Calculated properties

Crystal & System & Functional & Near-Fermi-level density of states (DOS, window half-width ≈ 0.2 eV) [states/eV per atom] \\
\hline
Sc3BC3 & (110) film, ~12 Å thick, indexed on the ordered crystal's axes, outermost Sc replaced by Hf & PBEsol & 0.282 \\